r²SCAN+rVV10 run on InH2 (space group P1) finished: nearest neighbours (H–H) = 0.74 Å, nearest neighbours (In–In) = 3.12 Å
DFT-r2SCAN run on BaAc₂TiN₄ (space group #63) finished: nearest neighbours (Ti–N) = 1.87 Å, nearest neighbours (Ac–N) = 2.59 Å, nearest neighbours (Ba–N) = 2.97 Å
DFT-r2SCAN run on Fr₃PdF₇ (space group #127) finished: nearest neighbours (Pd–F) = 1.92 Å, nearest neighbours (Fr–F) = 3.03 Å
DFT-r2SCAN run on Na2NiRh2Se6 (space group C2/m) finished: nearest neighbours (Ni–Se) = 2.42 Å, nearest neighbours (Rh–Se) = 2.49 Å, nearest neighbours (Na–Se) = 2.97 Å
DFT-r2SCAN run on Heusler Ni₂MnSi finished: nearest neighbours (Ni–Mn) = 2.45 Å, nearest neighbours (Ni–Si) = 2.45 Å
DFT-r2SCAN run on Ti₄Nb₃Al₉ (space group #123) finished: nearest neighbours (Al–Al) = 2.81 Å, nearest neighbours (Ti–Al) = 2.81 Å, nearest neighbours (Ti–Nb) = 2.81 Å
r²SCAN+rVV10 run on Tl2CeBr2Cl4 (space group C2/m) finished: nearest neighbours (Ce–Cl) = 2.62 Å, nearest neighbours (Ce–Br) = 2.77 Å, nearest neighbours (Tl–Cl) = 3.25 Å
r²SCAN+rVV10 run on C₁₂H₄₄Cl₆N₆O₄ (space group #2) finished: nearest neighbours (H–O) = 0.97 Å, nearest neighbours (H–N) = 1.04 Å, nearest neighbours (C–H) = 1.09 Å, nearest neighbours (H–Cl) = 2.02 Å